DFT results

crystal, space group, case, theory, remark, result
"Ni3 cluster on defective freestanding 1L-MoS2, with 1 of every 16 top-face S atoms missing", -, "lowest total energy among the structures sampled, no cluster-surface reaction", PBEsol, the same calculation in r2SCAN+rVV10 missed its lab check, "energy per metal atom referenced to the bulk phase of the metal 0.80 eV; per-atom atomisation energy of the adsorbed cluster into gas-phase atoms, leaving the clean slab 4.66 eV"
SiHI3(ads) on Mo3Si(110) with Si termination, -, -, detailed balance with unit sticking on optB88-vdW//rev-vdW-DF2, the same calculation in rev-vdW-DF2 missed its lab check on binding energies, log10 k_des (s⁻¹) at 200 °C -6.6; log10 k_des (s⁻¹) at 300 °C -2.5; log10 k_des (s⁻¹) at 400 °C 0.4
gas-phase ion-pair formation e⁻ + HfF4(thf) → HfF3(thf)⁺ + F⁻ + e⁻, -, thf: tetrahydrofuran, r2SCAN-D4//ωB97X-D3(BJ), not checked against measurements, thermodynamic energy threshold E_thr at 0 K 9.05 eV
"rearranged form of fluorinated rutile TiO2(110), with terminal F and bridging F, after replacing 1.7 O per nm² by 2 F each", -, simulation cell with a 1.15 nm² cross-section parallel to the surface, r2SCAN+rVV10, "a rebuilt layer, which a real surface needn't reach; sensitive to the slab's thickness", "vacuum-level shift ΔE_vac from the unmodified surface, with the slab-interior potential as reference -0.02 eV"
fluorine-on-oxygen substitutional defect in amorphous indium-gallium-zinc oxide (In:Ga:Zn molar ratio of 2:1:1), -, "parent site O, CN = 3: Ga 1.87 Å, In 2.05 Å, In 2.14 Å, Fermi level: CBM, references: ½F2, ½O2", r2SCAN, a learned potential made the glass; not checked against measurements; one site in one model; includes a lasting rearrangement of the glass, "E_form, charge state -1 0.55 eV"
amorphous SiO2 surface bearing 4.1 OH per square nanometer, -, "etch step (*O)SiF3 + FNO(g) → *ONO + SiF4(g) (FNO breaking the last Si-O back bond; once the site has reacted with 2 HF), Si site with initial Si-F bond lengths of 1.56, 1.57 and 1.57 Å and Si-O of 1.60 Å, cleavage of the 1.60 Å bond, 1.45 nm² surface cell", HSE06-D3(BJ)//r2SCAN+rVV10, "one patch of a glass that a learned potential made; one site of one small amorphous model; the surface is metastable, as it has a lower form", "calculated electronic band gap of the thin slab prior to the step, with surface states included 7.53 eV; highest occupied level of the slab relative to the vacuum level before reaction -9.13 eV; lowest unoccupied level of the slab relative to the vacuum level before reaction -1.60 eV; calculated band gap Eg of the thin slab after reaction (surface states included, any gas-phase product removed) 5.06 eV; E_HOMO − E_vac of the slab (after the step, any gaseous product desorbed) -8.59 eV; lowest unoccupied orbital energy ε_LUMO of the slab relative to E_vac (post-step, any volatile product removed) -3.53 eV"
adsorbed molybdenum cluster of 3 atoms on the clean Ta-terminated θ-TaN(0001) surface, -, lowest-energy flat-lying configuration, PBEsol, -, "shortest Mo-Mo bond length in the cluster 2.25 angstrom; min. distance to a surface tantalum atom 2.42 angstrom; net Bader charge of the cluster -0.85 e; cluster-projected net spin moment, Hirshfeld scheme 0.0 μ_B; energy to detach the cluster from the support with its shape held frozen (positive if bound) 13.10 eV"
the gas-phase dissociative electron attachment e⁻ + AlMe2(Me-amd) → AlMe2⁻ + Me-amd, -, "Me-amd: N,N'-dimethylacetamidinato", B2GP-PLYP-D3(BJ)//ωB97X-D3(BJ), not checked against measurements, thermodynamic energy threshold E_thr at 0 K 4.44 eV
polar orthorhombic (Pca21) ZrO2 with Lu on 6.25% of the cation sites and compensating vacancies on 1.56% of the O sites, -, "(111) film at 0% biaxial strain, one quasi-random Zr30Lu2O63 cell, single domain, axis 1 the long one and 3 along the polarization as counted from fluorite", PBEsol, not checked against measurements, piezoelectric stress coefficient e33 -1.26 C m⁻²; piezoelectric stress coefficient e31 -1.15 C m⁻²; piezoelectric stress coefficient e32 -1.58 C m⁻²; piezoelectric stress coefficient e15 -0.18 C m⁻²; piezoelectric stress coefficient e24 0.77 C m⁻²
gas-phase reaction Ti(N(CH3)2)4 + C6H5OH → Ti(OC6H5)(N(CH3)2)3 + HN(CH3)2, -, "second reactant: a molecular model of a phenolic hydroxyl; surface modeled: an oxidised carbon mask, or a resist", transition-state theory with Eckart tunneling on ωB97M-V//ωB97X-D3(BJ), "not checked against measurements; overstated, as the saddle lies below the reactants", "log10 rate constant (cm3 molecule-1 s-1, 100 °C, high-P limit) -13.9; log10 rate constant (cm3 molecule-1 s-1, 200 °C, high-P limit) -14.4; log10 rate constant (cm3 molecule-1 s-1, 300 °C, high-P limit) -14.7; log10 rate constant (cm3 molecule-1 s-1, 400 °C, high-P limit) -14.9"
amorphous Ga-Zn oxide (Ga:Zn = 1:2), -, "O atom (bonded to 1 Ga and 3 Zn at 1.93 to 2.02 Å), defect-free, quenched sample 1", LAK on r2SCAN geometries, such values missed their lab check; a learned potential made the glass, nuclear quadrupole coupling constant C_Q of ¹⁷O 1.43 MHz
dissociation of ZnHBr into ZnBr and H in the gas phase, -, -, ωB97M-V//ωB97X-D3(BJ), not checked against measurements, "bond strength (BDE, 0 K) 3.36 eV"
dimer-reconstructed Si(100)-(2×1) surface with each dimer atom capped by one Cl, -, "etch step (*Ge)2SiCl2 + Cl2(g) → (*Ge)SiCl3 + *GeCl (Cl2 breaking the Si-Ge back bond; once the site has reacted with 1 Cl2; Ge in place of three of the site's Si neighbours), simulation cell with a 1.18 nm² cross-section parallel to the surface", RPBE//r2SCAN+rVV10, r2SCAN+rVV10 missed its lab check on barriers; a lower path may exist; includes the strain of a crowded layer, "intrinsic activation energy (relative to the adsorbed reactant) 1.12 eV; relative energy of the transition state, with the separated reactants as zero 1.29 eV; activation barrier in the reverse direction 2.59 eV; overall barrier (largest rise from any state to a later one) 1.29 eV"
gas-phase reaction CH2FCl⁻ (weakly bound complex) → CH2F⁻ + Cl, -, -, ωB97M-V//ωB97X-D3(BJ), not checked against measurements, ΔE_diss(0 K) 3.71 eV
W(110) (clean surface), -, "reaction Mo(NMe2)4 → C8H23MoN4* + H* (by C-H scission; Mo(NMe2)4 = tetrakis(dimethylamido)molybdenum), 1.13 nm² supercell, gas pressure 10 Pa", transition-state theory on optB88-vdW//r2SCAN+rVV10, "r2SCAN+rVV10 missed its lab check on sticking probabilities; a lower, reacted state exists; other bonds change too; the adsorbed molecule has a nearly broken bond; with estimated vibrations", "log10 of the net rate per site in s⁻¹ at 150 °C, ignoring competing reactions 4.2; log10 of the net rate per site in s⁻¹ at 250 °C, ignoring competing reactions 4.1; log10 of the net rate per site in s⁻¹ at 350 °C, ignoring competing reactions 4.1; log10 of the net rate per site in s⁻¹ at 450 °C, ignoring competing reactions 4.1"
product complex of the gas-phase reaction Ru(C2H5)Cp(CO)2 + Si(NH2)4 → Ru(NHSi(NH2)3)(C2H5)(CO)2 + CpH, -, singlet; second reactant: a molecular model of an amino group; surface modeled: silicon nitride, ωB97X-D3(BJ), -, molar entropy at 298 K and 1 bar referenced to the isolated reactants -179.1 J/(mol K); internuclear distance R(Ru–N) of the additional bond between the two reactant fragments 2.18 angstrom; MBO(Ru–N) for the additional bond between reactants 1 and 2 0.39; sum of Hirshfeld atomic charges Σq over the fragment from reactant 1 0.11 e
dissociative ionization of gaseous AlH by electron impact to form Al⁺ + H + 2 e⁻, -, -, PBE0-D3(BJ)//ωB97X-D3(BJ), not checked against measurements, thermodynamic energy threshold E_thr at 0 K 8.97 eV
scandium-doped wurtzite AlN (16.7% of cation sites), -, "relaxed lattice parameters and positions (zero stress), one Al40Sc8N48 SQS, no configurational averaging", HSE06, -, stiffened longitudinal acoustic velocity along c 9.86 km s⁻¹
"Cu2O(100) model of the Cu native oxide, with 5.6 bridging OH sites per nm²", -, "MoOCl4 adsorbed, cell footprint 1.43 nm²", rev-vdW-DF2//r2SCAN+rVV10, not checked against measurements; an electron probably moves on adsorption, molecular adsorption energy (negative if bound) -2.07 eV
the gas-phase dissociation Ru(EtCp)Me → RuMe + EtCp, -, -, B2GP-PLYP-D3(BJ)//ωB97X-D3(BJ), not checked against measurements, "bond strength (BDE, 0 K) 4.24 eV"
V4O7, "P-1, no. 2", -, RPBE//rev-vdW-DF2, open d shells are described poorly without a U; only collinear orders in a small cell were searched, total magnetic moment per formula unit 6 μ_B; maximum local moment m_max 1.57 μ_B
gas-phase reaction Si(CH3)3(NHSi(CH3)3) + C6H5OH → Si(CH3)3(OC6H5) + Si(CH3)3(NH2), -, "second reactant: a molecular model of a phenolic hydroxyl; surface modeled: an oxidised carbon mask, or a resist", ωB97X-D3(BJ), -, "entropy of activation at 298 K and 1 bar (singlet pathway, from separated reactants) -199.5 J/(mol K); zero-point energy correction to the activation enthalpy from separated reactants (singlet pathway) 7.0 kJ mol⁻¹"
one Ar atom on free-standing monolayer h-BN with a four-atom hole (one N and its three neighbours) whose 6 rim atoms each carry one H, -, -, transition-state theory on RPBE-D3(0) on r2SCAN+rVV10 geometries, "not checked against measurements; rough, by a factor of ten or more; no tunnelling", "log10 of the through-sheet barrier-crossing rate (s⁻¹ per pore, from the gas phase at 1 bar, 25 °C) -23.5; log10 of the through-sheet barrier-crossing rate (s⁻¹ per pore, from the gas phase at 1 bar, 400 °C) -7.0"
isolated neutral Cr–Pb diatomic system, -, "lowest-energy state found, zero impact parameter, as a function of c.m. collision energy", scalar-relativistic LDA, not checked against measurements, r_min(E = 300 eV) 0.891 angstrom; r_min(E = 1000 eV) 0.655 angstrom; r_min(E = 3000 eV) 0.4723 angstrom
amorphous In-Ga-Zn oxide (In:Ga:Zn = 3:2:1), -, "13 O atoms (those within 4 Å of the defect) at an O vacancy holding one H (charge -1; as H on metal; the missing O was bonded to 3 In and 1 Ga; nearest metals Ga at 1.6 Å, In at 1.7 Å, In at 2.3 Å, In at 2.5 Å and Ga at 3.7 Å)", r2SCAN, "not checked against measurements; a learned potential made the glass; it may ionize in a larger cell; metals trap two of the electrons, and in HSE06 such forms are almost never as stable as charge +1; without the cell's charged background, about 0.2 eV higher per unit of positive charge", average initial-state O 1s core-level binding energy shift relative to the same atoms in the defect-free structure -0.18 eV
gaseous GeFBr3, -, name: tribromofluorogermane, binary-encounter-Bethe (BEB) theory on Hartree-Fock orbitals with an ωB97M-V threshold, not checked against measurements, total electron-impact ionization cross section at 12 eV 0.107 Å²; total electron-impact ionization cross section at 15 eV 1.92 Å²; total electron-impact ionization cross section at 20 eV 5.43 Å²; total electron-impact ionization cross section at 30 eV 10.0 Å²; total electron-impact ionization cross section at 50 eV 13.6 Å²; total electron-impact ionization cross section at 70 eV 14.1 Å²
"initially bare NiSi(010) surface (Pnma, shortest axis b) at an adsorbed F coverage of 7.1 nm⁻²", -, simulation cell with a 1.13 nm² cross-section parallel to the surface, r2SCAN+rVV10, "a rebuilt layer, which a real surface needn't reach; the starting surface has a lower form", "average Bader charge, before surface modification, on surface Si atoms that receive 1 added F 0.29 e; mean Bader charge of surface Si bonded to 1 added F, after modification 1.27 e; average bond length d_avg of unbroken back bonds to Ni and Si (pre-modification, surface Si that bonds to 1 added F) 2.365 angstrom; mean bond length of the unbroken Si–Ni and Si–Si backbonds after surface modification (surface Si bound to 1 of the added F atoms) 2.328 angstrom"
solid Ta(dmamp)2(NtBu)Cl, -, "crystal of discrete molecules packed in P21/c, 4 f.u. in the primitive cell", PBE0-D4//rev-vdW-DF2, the same calculation in rev-vdW-DF2 missed its lab check on differences between like compounds, "energy of sublimation in the static-lattice approximation 102.2 kJ mol⁻¹; ΔH_subl at 298 K (est., static energy less 2RT) 97.3 kJ mol⁻¹; D4 dispersion correction to the static sublimation energy 114.6 kJ mol⁻¹"
wurtzite AlN, -, "H_i–V_Al pair, charge -1, spin 1/2, about Cs symmetry, nucleus: Al with 4 N at 1.89 to 1.91 Å, 2.8 Å from the atom with the most spin", HSE06, -, ²⁷Al nuclear quadrupole coupling constant (NQCC) 2.36 MHz; EFG asymmetry parameter η 0.42; spin-up minus spin-down electron count in the atom's Voronoi cell -0.002 electrons; p contribution to the site's PAW-sphere spin magnetisation -0.002 electrons
gas-phase dissociative ionization e⁻ + RhCp(NH3) → RhCp⁺ + NH3 + 2 e⁻, -, -, r2SCAN-D4//ωB97X-D3(BJ), not checked against measurements, thermodynamic energy threshold E_thr at 0 K 7.66 eV
the reaction CHCC* → CH* + C2* on Cu(111), -, -, RPBE//rev-vdW-DF2, not checked against measurements, reaction energy at infinite separation of the adsorbed species 1.10 eV
nitrogen substituting for oxygen in amorphous indium gallium oxide with In:Ga = 1:5, -, "at an O site with original Ga–O bond lengths of 1.80, 1.85 and 1.95 Å", DD-PBE0, "a learned potential made the glass; not checked against measurements, and a related check on crystals missed; one site in one model", "reaction energy for filling the oxygen vacancy with ½N2 (charge state 0 → -1, Fermi level at the CBM, negative if favorable) -0.25 eV; reaction energy for filling the oxygen vacancy with ½N2 (charge state +2 → -1, Fermi level at the CBM, negative if favorable) -3.20 eV"